Calculated properties

monoanion [TaF5(OH)]⁻ in water solution, singlet octahedral complex
functional: ωB97M-V/SMD//B3LYP-D4 with no outer waters
HOMO level: -12.022 eV
lowest unoccupied MO energy (orbital may be spatially diffuse): 0.917 eV
continuum-model energy of solvation: -230.0 kJ/mol
dipole moment μ about the centre of mass: 5.39 D